Calculations on a Re atom occupying an Al lattice site in rhombohedral lanthanum aluminate in #167 with r2SCAN with HSE06 band edges (remark: spin-orbit coupling matters here, and is left out; less sure for a partly filled d or f shell; r2SCAN misplaces the host's 4f levels; the host's gap may be too narrow) yield a charge-state transition level (0/+) referenced to the VBM of 4.17 eV, a charge-state transition level (0/+) under the CBM of 1.15 eV, a charge-state transition level (-/0) referenced to the VBM of 4.59 eV, a charge-state transition level (-/0) under the CBM of 0.72 eV, a charge-state transition level (2-/-) referenced to the VBM of 4.87 eV and a charge-state transition level (2-/-) under the CBM of 0.45 eV.

Calculations on the band of the antisymmetric Hf-O stretch of O bonded to three Hf and Si (one mode per cell) at the reacting site after the step O-H* + SiH3(NSi2H6) → O-SiH3* + disilazane on hydroxylated (-111) surface of monoclinic HfO2 with 2.3 terminal OH/nm² and 2.3 bridging OH/nm² (simulation cell of 1.3 nm²) with rev-vdW-DF2 (remark: not checked against measurements; the product may have lower forms; less sure, as it couples to atoms that were held) yield a surface-normal component of the infrared intensity per cell of 1.2 km/mol.

Calculations on the reaction O-Sn(NMe2)3* + H2S → O-Sn(NMe2)2(SH)* + HNMe2 (co-reactant's ligand exchange; following O-H* + Sn(NMe2)4 → O-Sn(NMe2)3* + HNMe2; the grafted Sn is bonded to one O of the surface) on hydroxylated α-cristobalite SiO2(101) (single silanols, 4.9 OH/nm²) (simulation cell of area 1.63 nm²) with transition-state theory on HSE06-D3(BJ)//r2SCAN+rVV10 (remark: r2SCAN+rVV10 missed its lab check on barriers) yield a lg(k/s⁻¹) from an intermediate at 300 °C of 11.2 and a lg(k/s⁻¹) from an intermediate at 400 °C of 11.4.

With LAK on r2SCAN geometries, we obtain for a Zn atom (bonded to 4 O; to 5 O without the defect; 2.52 Å from the defect) at an O vacancy (charge 0; the missing O was bonded to 2 Ga and 2 Zn; nearest metals Ga at 1.6 Å, Ga at 1.8 Å, Zn at 2.5 Å, Zn at 2.6 Å and Zn at 2.8 Å) in amorphous Ga-Zn-O with Ga:Zn = 2:1 (remark: such values missed their lab check; a learned potential made the glass; the sign means little, as η is near 1) a ⁶⁷Zn quadrupole coupling C_Q (eQV_zz/h) of 27.4 MHz.

Calculations on EtOH adsorbed on GaN(0001), with three Cl for every four top Ga atoms (molecular adsorption, coverage 0.95 nm⁻²) with RPBE-D3//r2SCAN+rVV10 (remark: not checked against measurements; the slab has an unscreened polarization field; a bond of the surface opens) yield an adsorption energy (negative if bound) of -0.52 eV.

With r2SCAN + T-matrix, we obtain for Ti on B's site in BN in F-43m (charge +1) (remark: not checked against measurements; the defect's scattering is probably a little low; a charged defect's resonance can depend on the cell's size) a lowest resonance frequency in phonon scattering from the phase shifts, including broad resonances of 6.7 THz.

Calculations on O-substituted SiGe (F-43m, 3.12% O occupancy on the Ge site, 7.3×10²⁰ cm⁻³) (ordered alloy, periodic array of neutral dopants, at the undoped r2SCAN lattice, site symmetry mm2, no spin-orbit coupling) with HSE06 on r2SCAN geometries (remark: not checked against measurements) yield a host-core-aligned shift of the valence band maximum (VBM) with doping of -0.102 eV, an unfolded spectral weight of the valence band maximum of 80 %, an O character of the VBM of 0.9 %, a doping-induced conduction band edge shift (aligned at the host cores) of -0.013 eV, a CBM spectral weight of 82 % and an atom-projected weight of O at the conduction band edge E_C of 2.2 %.

With ωB97M-V//r2SCAN+rVV10, we obtain for the etch step *PH + HCl(g) → Cl (on 2 In) + *PH-H (HCl splitting its H-Cl bond) on InP(100)-(2×2), ending in P dimers with one H each (1.39 nm² cell) (remark: not checked against measurements) an energy of adsorption before the reaction step (negative if bound) of -0.36 eV and an energy change from the separated reactants to the product of -1.08 eV.

With LAK ΔSCF on r2SCAN geometries, we obtain for a Ga atom (with a share of the trapped electrons; neighbours O at 1.85, 1.87 and 1.97 Å; nearest metal Ga at 2.42 Å; 1.68 Å from the defect) at an O vacancy holding one H (charge -1; as H on metal; the missing O was bonded to 3 Ga; nearest metals Ga at 1.6 Å, Ga at 1.7 Å, Ga at 2.1 Å, Ga at 3.4 Å and Ga at 3.5 Å) in amorphous In-Ga-Zn oxide (In:Ga:Zn = 1:4:1) (remark: not checked against measurements; a learned potential made the glass; metals trap two of the electrons, and in HSE06 such forms are almost never as stable as charge +1; without the cell's charged background, about 0.2 eV higher per unit of positive charge) a Ga 2p chemical shift in binding energy, referenced to the average of all Ga sites in the defect-free film of -0.74 eV.

With GGA-PBEsol, we obtain for interstitial F at the coincidence interface of Si-terminated CoSi2(111) with N-terminated wurtzite AlN(000-1) (1 solute per 1.10 nm², 9:13 surface unit cell match, twist angle 13.9°, AlN strain 0.7% and 0.7%) (remark: not checked against measurements; an idealized interface, with no sites tried inside the AlN) a segregation energy from its most stable form, which pushes one Co off its site into an interstice, in bulk CoSi2 (negative if bound) (most stable site) of -1.54 eV.

Calculations on an N atom (in C8H23N2Si; bonded to 2 C and Si, and to Ga of the surface) of reacted SiH2(NEt2)2 (turned into C8H23N2Si (with H from the slab, on Ga and O)) on a-InGaZnO4 functionalized with OH at 6.9 groups/nm² (0.43 nm⁻² coverage) with r2SCAN+rVV10 (remark: one small patch, and a learned potential made the glass; the surface is metastable, as it has a lower form; other products may be lower) yield a shortest N–C bond of 1.49 Å, a longest N-C bond distance of 1.50 Å, a N-Si bond distance of 2.01 Å, a N–Ga bond length to the surface of 1.98 Å and a height z (z = 0 at the top heavy atom of the adsorbate-free surface) of 0.8 Å.

With ωB97M-V/SMD//B3LYP-D4, we obtain for the aqueous cleavage of the Ge-Ge bond of Ge(OH)2F-GeH3 (a cluster model of germanium) by F⁻ (3 further explicit waters, etchant at 1 mol/L, associative path) (remark: this method missed its lab check) an electronic reaction energy from the separated reactants to the third intermediate, bond broken, new group on the center of 43.5 kJ mol⁻¹, an electronic energy of TS4 relative to separated reactants, 2 H transfers of 63.4 kJ mol⁻¹ and a ΔE_el(separated reactants → product complex) of -72.6 kJ mol⁻¹.

With PBEsol on HSE06 geometries, we obtain for a Ca atom occupying a Sn lattice site in tetragonal rutile tin dioxide (charge -1, spin 1/2, about Cs symmetry, nucleus: Sn with 6 O at 2.06 to 2.08 Å, 3.58 Å from the atom with the most spin) (remark: the isotropic part lacks core polarization) an a_iso(¹¹⁹Sn) of 25.3 MHz and an A_dip(¹¹⁹Sn) (A∥ = A_iso + 2A_dip) of -0.29 MHz.

With DD-r2SCAN, we obtain for Se on O's site in beta-Ga2O3 in C2/m (on the O site with 3 Ga neighbours at a mean 1.91 Å, net spin 1 μB at charge +1 and 0 μB at charge 0) (remark: one charge is never the lowest (negative U); the host also self-traps holes; from an extrapolated curve; such barriers missed their lab check, and real ones can be far lower) a classical hole capture barrier at charge 0 from the configuration coordinate diagram of 0.39 eV.

With RPBE//rev-vdW-DF2, we obtain for adsorbed N2O on Mo(110) with preadsorbed PF3 at 3.6 per nm² (A = 1.12 nm²) (remark: the same calculation in rev-vdW-DF2 missed its lab check on clean surfaces; an adsorbed state may be short-lived; only a state on top of the layer, and a chemisorbed one may have been missed; it may split as it lands) an adsorption energy E_ads (negative = bound) of -0.02 eV.

Calculations on (Sc, V) co-doped monoclinic HfO2 (P21/c) with 6.25% Sc and 6.25% V on the cation sites (0 GPa, Hf28Sc2V2O64 quasirandom supercell, single configuration) with r2SCAN+rVV10 (remark: not checked against measurements) yield an energy relative to the polar orthorhombic Pca2_1 phase of -42.6 meV per formula unit.

Calculations on an In atom (neighbours O at 2.06, 2.07, 2.18 and 2.23 Å; H at 1.83 Å; nearest metal Zn at 3.22 Å; 1.83 Å from the defect) at an O vacancy holding one H (charge -1; as H on metal; the missing O was bonded to 3 In; nearest metals In at 1.8 Å, In at 2.0 Å, In at 3.0 Å, In at 3.5 Å and Zn at 3.5 Å) in amorphous In-Zn-O with In:Zn = 2:1 with LAK ΔSCF on r2SCAN geometries (remark: not checked against measurements; a learned potential made the glass; it may ionize in a larger cell; metals trap two of the electrons, and in HSE06 such forms are almost never as stable as charge +1; includes a lasting rearrangement of the glass; without the cell's charged background, about 0.2 eV higher per unit of positive charge) yield an In 3d chemical shift in binding energy, referenced to the average of all In sites in the defect-free film of -0.17 eV.

Calculations on the Ga vacancy at the P core of the 30° Shockley partial in GaP in F-43m (Burgers vector 1/6⟨112⟩, line along ⟨110⟩, glide plane (111), core structure: glide set, with its core atoms paired along the line, one defect per 15.4 Å of line) with r²SCAN (remark: a neighbour fills the vacancy at the core or in the bulk) yield a distance of the lowest-energy site from the dislocation core centre, charge state -1 of 0.7 Å.

Calculations on a single iron atom on the (100) face of platinum with r2SCAN+rVV10 yield a nearest-neighbor Pt distance at the lowest-energy site of 2.44 Å, a height above the topmost atom of the clean surface at the most stable adsorption site of 1.45 Å, a q_Bader at the most stable adsorption site of 0.86 e and an abs(μ_spin) on the adatom (Hirshfeld, lowest site) of 3.69 Bohr magnetons.

Calculations on Bi migration by the vacancy mechanism in Ni3Si in Pm-3m (starting from Bi on Ni's site and a vacancy of Ni, whose lowest pair has Bi moved to Si's site) with PBEsol on r2SCAN geometries (remark: the same calculation in r2SCAN missed its lab check; an upper bound) yield an extrinsic diffusion activation energy (fixed vacancy concentration) of 0.59 eV.

Calculations on an N vacancy near the interface of HfO2 on GaN(0001) (0.9 Å into the GaN from interface 2, the N face, (000-1), of GaN against HfO2, at a site bonded to 3 Ga + 1 Hf) with HSE06 (remark: one site in one model; a metastable level; this method missed its lab check; includes rebonding) yield a defect level above the GaN VBM for a change of charge from 0 to +1 with atoms frozen in the initial-state geometry of 1.66 eV, an E_relax after vertical transition (0 → +1) of 1.21 eV and a ΔQ between the relaxed geometries of charge states +1 and 0 of 17.8 amu^½ Å.

With optB88-vdW//rev-vdW-DF2, we obtain for CH3* on Ru(10-15) with C5H5 preadsorbed at 1.8 nm⁻² (A = 1.69 nm²) (remark: the same calculation in rev-vdW-DF2 missed its lab check on clean surfaces; the clean surface's cell may differ in width) a change in adsorbate binding energy from the clean surface (positive = weakened, negative = strengthened) of -0.02 eV.

Calculations on the reaction HF(g) → HF(surface, split or whole) on (1-102) surface of α-Al2O3 with 6.6 HF per nm² adsorbed on the clean surface (cell area 1.22 nm²) with RPBE//r2SCAN+rVV10 (remark: not checked against measurements) yield an average reaction energy from zero to this coverage of -1.61 eV and a mean energy change of the reaction on going from 4.1 nm⁻² to this coverage of -1.39 eV.

With HSE06, we obtain for a Cr atom occupying a Zr lattice site in monoclinic zirconia (charge 0, spin 1, about C1 symmetry, nucleus: O with 1 Cr at 1.79 Å and 2 Zr at 2.25 to 2.27 Å, 1.79 Å from the atom with the most spin) a ¹⁷O isotropic hyperfine coupling constant of 6.57 MHz, an axial component of the ¹⁷O hyperfine tensor, (A∥ − A_iso)/2 of -7.41 MHz, an oxygen-17 quadrupole coupling constant (QCC) of 3.47 MHz, an electric field gradient asymmetry parameter of 0.87, a ∫(ρ↑ − ρ↓) dV over the atom's Voronoi cell of -0.061 electrons and a spin-up minus spin-down s occupation in the atom's PAW sphere of -0.002 electrons.